DFT results

Calculations on the (001) surface of FeCr2O4 in I41/amd with DFT-r2SCAN (remark: may be polar) yield a surface energy per unit area of 1.46 J m-2.
With r²SCAN+U, we obtain for rhombohedral Mn3Ni3O16V4(11-23) in R32, No. 155 a surface energy per unit area of 1.01 J m-2.
With DFT-r2SCAN, we obtain for hexagonal AsMn(10-10) in P63/mmc, No. 194 a surface energy per unit area of 0.78 J m-2.
Calculations on triclinic Bi7O48PdPtSc7Sr16(111) in P1, No. 1 with DFT-r2SCAN (remark: may be polar) yield a surface energy per unit area of 1.32 J m-2.
With DFT-r2SCAN, we obtain for orthorhombic AlGa2N3(132) in Imm2, No. 44 a surface energy per unit area of 2.20 J m-2.
With DFT-r2SCAN, we obtain for monoclinic Pt7TaW4(10-1) in C2, No. 5 a surface energy per unit area of 2.32 J m-2.
With DFT-r2SCAN, we obtain for the (111) surface of CaB3N in P4/mbm a surface energy per unit area of 1.03 J m-2.
Calculations on tetragonal BeOsSi(211) in I4mm, No. 107 with DFT-r2SCAN (remark: may be polar) yield a surface energy per unit area of 2.64 J m-2.
Calculations on rhombohedral ScTc4Ti2(11-26) in R-3m, No. 166 with DFT-r2SCAN yield a surface energy per unit area of 2.82 J m-2.
With r²SCAN+U+rVV10, we obtain for the (130) surface of CsMoReO7 in Cmc21 a surface energy per unit area of 0.37 J m-2.
Calculations on rhombohedral Cu3Ga3Ir8Sn5Ta8(21-31) in R3m, No. 160 with DFT-r2SCAN (remark: may be polar) yield a surface energy per unit area of 2.10 J m-2.
With DFT-r2SCAN, we obtain for tetragonal AlLi8(310) in I4/mmm, No. 139 a surface energy per unit area of 0.57 J m-2.
Calculations on rhombohedral Re3Sc2Ta(0001) in R-3m, No. 166 with DFT-r2SCAN yield a surface energy per unit area of 2.64 J m-2.
With DFT-r2SCAN, we obtain for monoclinic CaO6Sr2Te(001) in P21/c, No. 14 a surface energy per unit area of 1.24 J m-2.
Calculations on pyrochlore In2O7Ru2(331) with DFT-r2SCAN (remark: may be polar) yield a surface energy per unit area of 1.47 J m-2.
With DFT-r2SCAN, we obtain for orthorhombic Bi6NiRh2(010) in Pnnm, No. 58 (no spin) a surface energy per unit area of 0.76 J m-2.